At the HSE06 level, Pca2₁ Hf₀.₇₅Zr₀.₂₅O₂ with 3.12% Ca on cation sites, compensated by vacancies on 1.56% of O sites (stress-free, one quasi-random Hf23Zr8CaO63 cell) (remark: not checked against measurements) shows a tr(ε∞)/3 of 4.43.